Simulation summary

LiSnN (lithium tin nitride) in No. 186
functional: PBEsol
theoretical min. direct gap: 1.783 eV

Mg-Ti-Ir-Ga compound MgTiIrGa in No. 216, in the MgTiIrAl lattice
functional: HSE06
theoretical min. direct gap: 1.730 eV

MgCaY2Cs2Se6 in No. 38
functional: r²SCAN0
theoretical min. direct gap: 4.459 eV

Cd5S4Te in No. 119
functional: PBEsol
theoretical min. direct gap: 0.465 eV
observed: CdS0.8Te0.2 (alloy, wurtzite, P63mc): optical gap = 2.0 eV (film, direct allowed transition, optical transmission)

Hf2ZrSnSe8 in P3m1
functional: optB88-vdW
theoretical min. direct gap: 0.968 eV

RbKPdBr4 in Pmmm
functional: HSE06
theoretical min. direct gap: 2.637 eV

Rb2CaCl2I2 in I4/mmm, at 6 GPa
functional: PBEsol
theoretical min. direct gap: 3.797 eV

Hf2GeS4Se2 in No. 8, -1% [010] uniaxial strain
functional: rVV10
remark: doubtful: the gap is so narrow that the bands may be crossed or inverted
theoretical min. direct gap: 0.346 eV

InLa2SbTe6 in No. 8
functional: r²SCAN+D3(BJ)
theoretical min. direct gap: 0.972 eV

Zn4HgSe2Te3 in No. 160
functional: HISS
theoretical min. direct gap: 0.969 eV

Cs2LiSb (cesium lithium antimonide) in No. 216
functional: DD-RSH-CAM
theoretical min. direct gap: 1.558 eV

Mg2C3 (magnesium carbide) in No. 12, +2.4% [001] uniaxial strain
functional: DD-RSH-CAM
theoretical min. direct gap: 3.175 eV